Simulation summary

crystal & space group & method & result \\
\hline
Ga2AlAsSe3 & Cm & r2SCAN+rVV10 & formation energy -0.70 eV/atom \\
Pb2O3 (100) surface & P2_1/c, #14 & band alignment in G0W0 (on r2SCAN's bands) & ionisation energy by G0W0 6.34 eV; electron affinity by G0W0 at the most stable face 4.10 eV \\
PtZnGa & P4_2/mmc, #131 & r2SCAN & density 10.60 g/cm³; energy above competing phases 32 meV/atom; cohesive energy 3.87 eV/atom; states at Fermi level 0.37 per eV per atom \\
Mg5Rh6Ge & Immm, #71 & r2SCAN & shear modulus 77 GPa; Young's modulus 194 GPa \\